DFT results

α-cristobalite SiO2(101) with a single-silanol density of 4.9 nm⁻², band of the O-H stretch of weakly hydrogen-bonded OH bonded to Si (the higher in wavenumber of 2 such; 3 modes per cell) at the reacting site after the step O-SiMe3* + [AlMe2(OiPr)]2 → O-Al2Me3(OiPr)2* + SiMe4 (earlier: SiMe3(NMe2) binds at O-H and loses NMe2 as HNMe2), simulation cell of 1.6 nm² | PBEsol (remark: not checked against measurements; the product may have lower forms) | IR intensity per cell from the dynamic dipole normal to the surface 74 km/mol
β-Si3N4(0001) with 6.0 NH2 and 6.0 NH per nm², band of the symmetric N-H stretch of NH2 bonded to Hf (2 modes per cell) at the reacting site after the step N-Hf(NH2)(NMe2)2* + NH3 → N-Hf(NH2)2(NMe2)* + HNMe2 (earlier: Hf(NMe2)4 binds at N-H and loses NMe2 as HNMe2, then NH3 replaces the grafted group's NMe2 with NH2, releasing HNMe2), 1.5 nm² cell | PBEsol (remark: not checked against measurements; another conformer than in r2SCAN+rVV10; the product may have lower forms) | IR intensity per cell from the dynamic dipole normal to the surface 4.1 km/mol
clean Ir(111), band of the bend of CH bonded to two C, Ir and Pt (mixed with the rock of CH2 bonded to C and Ir; the 5th highest in wavenumber of 5 such; 3 modes per cell) at the reacting site after the step Pt(MeCp)Me3 → C9H15Pt* + H* (Pt(MeCp)Me3 dissociates at a C-H bond of the ring's methyl), simulation cell of 1.0 nm² | rev-vdW-DF2 (remark: not checked against measurements; the product may have lower forms) | IR intensity per cell from the dynamic dipole normal to the surface 19 km/mol
hydroxylated m-HfO2(-111) surface (OH coverage: 2.3 nm⁻² terminal, 2.3 nm⁻² bridging), band of the O-H stretch of hydrogen-bonded OH bonded to two Hf (the higher in wavenumber of 2 such; one mode per cell) at the reacting site after the step O-H* + SiCl4 → O-SiCl3* + HCl, simulation cell of 1.3 nm² | rev-vdW-DF2 (remark: not checked against measurements; the product may have lower forms) | IR intensity per cell from the dynamic dipole normal to the surface 40 km/mol
clean Mo(110), band of the rock of CH2 bonded to C and three Mo (one mode per cell) at the reacting site before the step Et* + H* → C2H6 (earlier: C2H6 dissociates at a bond to H), simulation cell of 1.1 nm² | rev-vdW-DF2 (remark: not checked against measurements) | IR intensity per cell from the dynamic dipole normal to the surface 0.0 km/mol
clean Ag(111), band of the rock of CH3 bonded to Si (the highest in wavenumber of 3 such; 3 modes per cell) at the reacting site after the step SiMe3(NMe2) → SiMe3* + NMe2*, simulation cell of 1.2 nm² | PBEsol (remark: not checked against measurements; the product may have lower forms) | IR intensity per cell from the dynamic dipole normal to the surface 60 km/mol
(2×1)-reconstructed Si0.5Ge0.5(100) surface with each dimer atom capped by a single H, band of the rock of CH3 bonded to N (the 2nd highest in wavenumber of 3 such; 3 modes per cell) at the reacting site after the step Si-H* + Hf(NMe2)4 → Si-Hf(NMe2)3* + HNMe2, simulation cell of 1.2 nm² | rev-vdW-DF2 (remark: not checked against measurements; one random arrangement of the alloy; the product may have lower forms) | IR intensity per cell from the dynamic dipole normal to the surface 6.6 km/mol
OH-terminated amorphous InGaZnO4 (6.9 OH nm⁻²), band of the O-H stretch of OH bonded to Ga and Zn (one mode per cell) at the reacting site after the step O-H* + O-AlCl2* → (O)2AlCl* + HCl (earlier: AlCl3 monomer binds at O-H and loses Cl as HCl), simulation cell of 1.2 nm² | PBEsol (remark: not checked against measurements; one small patch, and a learned potential made the glass; other bonds also changed, which the equation doesn't show; the product may have lower forms) | IR intensity per cell from the dynamic dipole normal to the surface 23 km/mol
OH-terminated α-Al2O3(0001) with 15.3 bridging OH nm⁻², band of the rock of CH3 bonded to Si (mixed with the bend of OH bonded to two Al; the 2nd highest in wavenumber of 3 such; 2 modes per cell) at the reacting site after the step O-H* + O-SiMe2(NMe2)* → (O)2SiMe2* + HNMe2 (earlier: SiMe2(NMe2)2 binds at O-H and loses NMe2 as HNMe2), simulation cell of 1.4 nm² | PBEsol (remark: not checked against measurements; the product may have lower forms; rough, from few k-points) | IR intensity per cell summed over both in-plane directions 410 km/mol
AlN(10-10) with OH and H coadsorbed one per site on all first-layer Al and N atoms respectively, band of the Al-O stretch of OH bonded to Al (mixed with the bend of OH bonded to Al; motion of the slab's own bonds; 4 modes per cell) at the reacting site before the step O-H* + MoO2Cl2 → O-MoO2Cl* + HCl, simulation cell of 0.9 nm² | rev-vdW-DF2 (remark: not checked against measurements) | IR intensity per cell from the dynamic dipole normal to the surface 210 km/mol
clean Ru(0001), band of the antisymmetric N-C stretch of CH3 bonded to N (mixed with the rock of CH3 bonded to N; the 3rd highest in wavenumber of 3 such; 2 modes per cell) at the reacting site after the step Ti(NMe2)4 → Ti(NMe2)3* + NMe2*, simulation cell of 1.0 nm² | PBEsol (remark: not checked against measurements; the product may have lower forms) | IR intensity per cell from the dynamic dipole normal to the surface 0.3 km/mol
Si(111) with each topmost Si atom capped by a single OH group, band of the Si-O stretch of O bonded to Mo and Si (mixed with the Mo-O stretch of O bonded to Mo and Si; motion of the slab's own bonds; one mode per cell) at the reacting site after the step O-H* + MoO2Cl2 → O-MoO2Cl* + HCl, simulation cell of 1.2 nm² | PBEsol (remark: not checked against measurements; an idealized termination; the product may have lower forms) | IR intensity per cell from the dynamic dipole normal to the surface 2.9 km/mol